DFT results

At the r2SCAN meta-GGA level, Ba₃SrCa₂W₂O₁₂ (P1) shows an average phonon frequency of the Ba atoms of 98 1/cm, an average phonon frequency of the Sr atoms of 103 1/cm, an average phonon frequency of the Ca atoms of 264 1/cm, an average phonon frequency of the W atoms of 190 1/cm and an average phonon frequency of the O atoms of 391 1/cm.

According to r2SCAN meta-GGA, Y₂IrO₆ (P2₁/c) has an average phonon frequency of the Y atoms of 168 1/cm, an average phonon frequency of the Ir atoms of 196 1/cm and an average phonon frequency of the O atoms of 433 1/cm.

According to r²SCAN+rVV10, Ca₄SbNTe (Cmcm) has an average phonon frequency of the Ca atoms of 180 1/cm, an average phonon frequency of the Sb atoms of 100 1/cm, an average phonon frequency of the N atoms of 386 1/cm and an average phonon frequency of the Te atoms of 91 1/cm.

At the r²SCAN+rVV10 level, KHg(CN)₂Cl·H₂O (Pnma) shows an average phonon frequency of the K atoms of 113 1/cm, an average phonon frequency of the Hg atoms of 71 1/cm, an average phonon frequency of the C atoms of 664 1/cm, an average phonon frequency of the O atoms of 344 1/cm, an average phonon frequency of the N atoms of 499 1/cm and an average phonon frequency of the H atoms of 1638 1/cm.